crystal & symmetry & case & theory & remark & result \\
\hline
Bi₂S₂Se & R-3m & - & rVV10 & doubtful: it includes the strain energy of another functional's geometry & enthalpy of formation -0.43 eV/atom \\
RbLiIrCl₆ & P312 & - & GGA-PBEsol & - & average volume per atom 27.7 Å³ per atom \\
Mn₃Al₅ & Cmmm & (001) biaxial strain, ε = +1.5% & GGA-PBEsol & - & net magnetization 0.00 μB per atom \\
KHgSe & C2/m & - & GGA-PBEsol & - & B0 26 GPa \\